AlInAu₂Sb₄ (No. 16); PET-OMat-S (machine-learned potential); formation energy from the elements: 0.07 eV per atom
BiSb (No. 160); MACE-MPA-0 (machine-learned potential); formation energy from the elements: -0.01 eV per atom